| crystal | case | functional | remark | isotropic ¹¹⁵In HFCC [MHz] | ¹¹⁵In hyperfine coupling tensor principal component (smallest in magnitude) [MHz] | principal value of A(¹¹⁵In) with the second-largest magnitude [MHz] | largest-magnitude principal value of the ¹¹⁵In hyperfine tensor [MHz] |
|---|---|---|---|---|---|---|---|
| non-crystalline In–Ga–Zn oxide with [In]:[Ga]:[Zn] = 2:3:1 | In atom (neighbours O at 2.08, 2.09, 2.10 and 2.18 Å; nearest metal Ga at 2.96 Å; 1.67 Å from the defect) with the most spin in its sphere at an O vacancy with one H 4.0 Å away (charge 0; as H on metal; the missing O was bonded to 2 In and 2 Ga; the metals nearest to the vacant site are In at 1.7 Å, Zn at 1.8 Å, Ga at 2.2 Å, Ga at 3.2 Å and Ga at 3.6 Å) | LAK on r²SCAN geometries | not checked against measurements; a learned potential made the glass; it may ionize in a larger cell; the isotropic part lacks core polarization; this form is never the stable one in HSE06 | 1644 | 1565 | 1572 | 1795 |
| non-crystalline In–Ga–Zn oxide with [In]:[Ga]:[Zn] = 1:1:4 | In atom (neighbours O at 2.13, 2.22, 2.22 and 2.25 Å; H at 1.95 Å; nearest metal Zn at 3.15 Å; 1.95 Å from the defect) at an O vacancy with one H 3.6 Å away (charge 0; as H on metal; the missing O was bonded to 2 In and 2 Zn; the metals nearest to the vacant site are In at 1.9 Å, In at 2.2 Å, Zn at 2.3 Å, Zn at 2.5 Å and In at 3.5 Å) | DFT-r2SCAN | not checked against measurements; a learned potential made the glass; it may ionize in a larger cell; this method's Ga and In couplings were 30 to 70% too small in two measured radicals; the isotropic part lacks core polarization; this form is never the stable one in HSE06 | 982 | 932 | 934 | 1082 |
| non-crystalline In-Ga oxide of metal composition In:Ga = 1:2 | In atom (neighbours O at 2.06, 2.12, 2.13 and 2.31 Å; nearest metal Ga at 3.11 Å; 2.02 Å from the defect) with the most spin in its sphere at an O vacancy (charge +1; the missing O was bonded to 1 In and 2 Ga; nearest metals Ga at 2.0 Å, In at 2.0 Å, Ga at 2.5 Å, Ga at 3.0 Å and Ga at 3.4 Å) | LAK on r²SCAN geometries | not checked against measurements; a learned potential made the glass; the isotropic part lacks core polarization; this form is never the stable one in HSE06 | 3317 | 3226 | 3231 | 3494 |
| non-crystalline In-Ga oxide of metal composition In:Ga = 1:5 | In atom (neighbours O at 2.09, 2.14, 2.20, 2.26, 2.31 and 2.33 Å; H at 2.17 Å; nearest metal Ga at 2.92 Å; 2.17 Å from the defect) at an O vacancy with one H 3.3 Å away (charge 0; as H on metal; the missing O was bonded to 3 Ga; the metals nearest to the vacant site are Ga at 1.4 Å, Ga at 1.8 Å, Ga at 2.2 Å, Ga at 3.2 Å and Ga at 3.6 Å) | LAK on r²SCAN geometries | not checked against measurements; a learned potential made the glass; the isotropic part lacks core polarization; this form is never the stable one in HSE06 | 72.0 | 69.0 | 69.3 | 77.7 |